DFT results

According to DFT-r2SCAN, Fe2ZnGa (I4/mmm) has a density of states within about 0.4 eV of the Fermi level of 0.408 states/eV per atom and a largest spin moment on one atom of 2.658 μB.
According to DFT-r2SCAN, CaAgF4 (I4/mcm) has a density of states within about 0.4 eV of the Fermi level of 0.443 states/eV per atom.
According to HISS, Sc2Rh4SnGe (P4/nmm) (remark: doubtful) has a density of states within about 0.4 eV of the Fermi level of 0.180 states/eV per atom.
According to TM, Ni3PO7 (R3m) (remark: not the ground state; doubtful) has a density of states within about 0.4 eV of the Fermi level of 0.597 states/eV per atom.
According to N12, LaAg2AlPb (P4/mmm) has a density of states within about 0.4 eV of the Fermi level of 0.561 states/eV per atom.
At the TM level, GeAs2S2Te2 (Pmm2) shows a density of states within about 0.4 eV of the Fermi level of 0.284 states/eV per atom.
According to SG4, PdSiP2 (Ima2) has a density of states within about 0.4 eV of the Fermi level of 0.315 states/eV per atom.
According to vdW-DF-cx, Rh4NiAgAl6 (C2/m) has a density of states within about 0.4 eV of the Fermi level of 0.406 states/eV per atom.
At the DFT-r2SCAN level, In3Ga5N7Sb (Pm) shows a density of states within about 0.4 eV of the Fermi level of 0.095 states/eV per atom.
At the DFT-r2SCAN level, TaNb3Ni8 (P3m1) (+1% (10-10) biaxial strain, out-of-plane dimension fixed) shows a density of states within about 0.4 eV of the Fermi level of 1.304 states/eV per atom, an energy relative to the unstrained cell of 3.765 meV/atom and a mean in-plane stress, positive in tension of 4.984 GPa.
According to DFT-PBEsol, BaSr3Sc2O6 (C2) (cell parameters taken from BaSr3La2O6) has a density of states within about 0.4 eV of the Fermi level of 0.359 states/eV per atom.
At the DFT-HSE06 level, Sc3Ag3VTe8 (R-3m) (at 3 GPa) shows a density of states within about 0.4 eV of the Fermi level of 0.173 states/eV per atom, a spin polarisation near the Fermi level of 11.39 % and a largest spin moment on one atom of 2.000 μB.
At the r2SCAN+rVV10+SOC level, HfZrTi6Mn4 (I4/mmm) (pressure: 10 GPa) (remark: doubtful: the average over energy may be far from the value at the Fermi level itself, and can even change the other way) shows a density of states within about 0.4 eV of the Fermi level of 1.056 states/eV per atom.
According to SG4, Mg4Nb4FeRu3Ni4 (P-43m) has a density of states within about 0.4 eV of the Fermi level of 0.770 states/eV per atom.
At the r2SCAN+D3(BJ) level, 4Hb-TaS2 (P63/mmc) (-3% uniaxial strain along [1-100]) shows a density of states within about 0.4 eV of the Fermi level of 0.490 states/eV per atom, an energy relative to the unstrained cell of 10.46 meV/atom and a uniaxial stress, positive in tension of -5.804 GPa.
At the DFT-r2SCAN level, CoRhNi10 (I4/mmm) (+0.75% shear strain between [001] and [110]) shows a density of states within about 0.4 eV of the Fermi level of 1.067 states/eV per atom, a spin polarisation near the Fermi level of -74.11 %, a largest spin moment on one atom of 2.117 μB, an energy relative to the unstrained cell of 0.284 meV/atom and a shear stress of 1.103 GPa.